| Compound | Symmetry | Case | Method | Remark | Result |
|---|---|---|---|---|---|
| ZnTe (F-43m) with Cl on 1.56% of the Te sites (2.8×10²⁰ cm⁻³) | - | periodic array of neutral dopants, at the undoped r2SCAN+rVV10 lattice, no spin-orbit coupling | r2SCAN | not checked against measurements; the Fermi level is uncertain; the sampled k-points may miss some valleys | Fermi energy measured from the bottom of the conduction band 0.653 eV |
| Si$_{0.5}$Ge$_{0.5}$(100) surface with OH bound to the Si atom and H to the Ge atom of each dimer, on alternating sides of the row | - | N atom (bonded to 2 C and Hf; one of 3 alike) of intact adsorbed Hf(NMe2)4, adsorbed at an areal density of 0.82/nm² | PBEsol ΔSCF on r2SCAN+rVV10 geometries | its lab check passed, but had no case like this; one random arrangement of the alloy; at best metastable, as a reacted form is lower | N 1s binding energy (referenced to the vacuum level of the adsorbate-free surface, calibrated to one measured line) 402.51 eV |
| reaction [Ge(OH)$_{5}$]⁻(aq) + C$_{4}$H$_{6}$O$_{5}$(aq) ⇌ [Ge(C$_{4}$H$_{4}$O$_{5}$)(OH)$_{3}$]⁻(aq) + 2 H$_{2}$O | - | ligand, in any protonation state: L-malate | r2SCAN-D4/SMD//B3LYP-D4 with no outer waters | not checked against measurements, and ωB97M-V/SMD's mean absolute error on binding constants is 9.3 log units | decimal logarithm of the equilibrium constant K at 25 °C 11.8 |
| Fe | Im$\bar{3}$m | (112)[11$\bar{1}$] shear loading, all other σ$_{ij}$ = 0 | PBEsol | - | modulus of rigidity at low strain 90 GPa |
| a parallel bilayer of MoGe2N4 in AbBcBbA BcCaCcB stacking | - | sites lettered from the bottom, anions in capitals | HSE06 on r2SCAN+rVV10 geometries | not checked against measurements | atom-averaged electrostatic potential of the upper layer minus that of the lower layer 118.6 mV |
| the reactant complex of the gas-phase ligand exchange MoH2(EtCp)2 + Zn(C2H5)2 → MoH(C2H5)(EtCp)2 + ZnH(C2H5) | - | singlet | ωB97X-D3(BJ) | - | Zn–H distance (bond formed in the reaction) 2.07 Å; Mayer bond order of the new Zn–H bond made by the reaction 0.12 |
| O vacancy with added NH near the interface of amorphous HfO$_{2}$ on amorphous SiO$_{2}$ | - | at a depth of 5.5 Å in amorphous SiO$_{2}$ from interface 1 | r2SCAN | one site in one model; not checked against measurements | binding energy (positive if bound) relative to a free NH radical, charge +1 before and after 4.80 eV; binding energy (positive if bound) relative to a free NH radical, charge 0 before and after 4.78 eV; binding energy relative to an isolated NH radical (positive if bound) with the Fermi level at the valence band maximum of amorphous HfO$_{2}$ 3.66 eV; energy required to remove the bound NH as a free radical with the electron chemical potential at mid-gap of amorphous HfO$_{2}$ 4.78 eV; E$_{b}$(NH) (free-radical reference, E$_{F}$ = E$_{CBM}$ of a-HfO$_{2}$, positive if bound) 4.78 eV |
| reaction Sc(acac)3* → Sc(CH3C(O)CHC(CH2)O)(acac)2* + H* on Al/Sc-terminated Al3Sc(111) precovered with 3.4 C2H5 per nm² | - | 2.03 nm² cell, acac: acetylacetonate | r2SCAN+rVV10//rev-vdW-DF2 | the same calculation in rev-vdW-DF2 missed its lab check on clean surfaces' barriers | change in apparent activation energy relative to the clean surface, both measured from the gas phase 2.06 eV |
| arsenic-doped Si$_{3}$Ge (P-4m2) containing 3.8×10²⁰ cm⁻³ of substitutional As_Si (1.04% of that sublattice) | - | ordered alloy host, neutral dopants in a periodic supercell, site with 2 Si and 2 Ge neighbors, lattice fixed at undoped r2SCAN values, C$_{2v}$ site, without spin-orbit coupling | r2SCAN | the same calculation in HSE06 missed its lab check; another form is close in energy, and other methods may prefer it | optical mass m$_{opt}$ of the unperturbed host bands filled to the same electron concentration 0.432 m_e; unscreened intraband plasma energy ħω_p of the dopant-free host with the Fermi level rigidly shifted to the same electron density 1.10 eV |
| Mo(110), with half a layer of O in threefold hollows (2×1) | - | C atom (in C6H14N; bonded to 3 H and C; one of 4 alike) of the adsorbed product of the step SiH3(NiPr2) → SiH3* + NiPr2*, coverage 0.89 per nm² | r2SCAN on r2SCAN+rVV10 geometries | the product may have lower forms | ground-state q$_{Bader}$(C) -0.05 e; q$_{Bader}$(C) with the core hole (hole charge included) -1.09 e; change in adsorbate Bader electron population from the ground state to the core-hole state (overestimates electron transfer) 0.40; initial-state ΔBE(C 1s) range across like atoms (max − min) 0.14 eV |
| amorphous In-Zn oxide (In:Zn = 2:1) | - | O atom (bonded to 3 In; 3.00 Å from the defect) (the higher in coupling of 2 such) at an O vacancy (charge +2; the missing O was bonded to 3 In and 1 Zn; nearest metals Zn at 2.0 Å, In at 2.4 Å, In at 2.5 Å, In at 2.6 Å and In at 3.3 Å) | HSE06 on r2SCAN geometries | such values missed their lab check; a learned potential made the glass | oxygen-17 quadrupolar coupling C_Q 4.50 MHz |
| SiC | P6$_{3}$mc | hexagonal wurtzite, tensile loading parallel to [2$\bar{1}$$\bar{1}$0], cell otherwise free to deform | r2SCAN | - | transverse strain perpendicular to the loading direction and to [0001] at 1% tensile strain -0.2 %; transverse strain perpendicular to the loading direction and to [0001] at 2.5% tensile strain -0.5 %; transverse strain perpendicular to the loading direction and to [0001] at 5% tensile strain -1.0 %; transverse strain perpendicular to the loading direction and to [0001] at 7.5% tensile strain -1.5 %; transverse strain perpendicular to the loading direction and to [0001] at 10% tensile strain -2.0 %; transverse strain perpendicular to the loading direction and to [0001] at 12.5% tensile strain -2.5 % |
| ZrSiO4 | I41/amd | interstitial Pd | r2SCAN with HSE06 band edges | a lower state may be missing; less sure for a partly filled d or f shell; an unsure finite-size correction; the host's gap may be too narrow | E(+3/+4) - E$_{VBM}$ 0.67 eV; E$_{CBM}$ - E(+3/+4) 5.78 eV; E(+2/+3) - E$_{VBM}$ 1.36 eV; E$_{CBM}$ - E(+2/+3) 5.09 eV |
| Si-Cl cleavage reaction between the OH⁻ anion and halogen-etched silicon in aqueous media (cluster model: Si(SiH$_{3}$)$_{3}$-Cl) | - | with 1 more explicit water and 1 M etchant, direct path bypassing any adduct | ωB97M-V/C-PCM//B3LYP-D4 | this method missed its lab check; rough, as its top isn't a saddle; with so few waters the barrier may be far off | Gibbs free energy barrier at 25 °C (largest rise from the reactants or any preceding minimum) 30.1 kJ mol⁻¹; common logarithm of the transition-state theory (TST) rate per bond per second in 1 molar etchant at 25 °C 7.5 |
| hexagonal BN | - | H–Mg complex (H$_\text{i}$–Mg$_\text{B}$), at the measured lattice, charge +1, C1 but nearly Cs symmetry, local vibrational mode: the only one, mainly a stretch of N-H | RPBE | - | ν$_{harm}$ 3399 cm-1 |
| thermal ALD of CuAl2 on Al/Cu-terminated θ-CuAl2(101) from [Cu(Me-amd)]2, then Al(C2H5)3 | - | doses: 10 Pa for 2 s then 100 Pa for 10 s, with 5 s purges, Me-amd: N,N'-dimethylacetamidinate | a mean-field microkinetic model on RPBE//rev-vdW-DF2 (worse than guessing on published processes) | this model missed its lab check; growth from the precursor alone may be false; the precursor already loosens a ligand as it lands; the model has no sink for the precursor's carbon, so any that stays limits growth; saturation is unsure, as dense layers rebuild the surface; self-limited growth, off the film's composition, with solid C favoured; not yet steady | net Al loading per cycle at T = 200 °C 0.00 atoms/nm²; net Cu loading per cycle at T = 200 °C 1.6 atoms/nm² |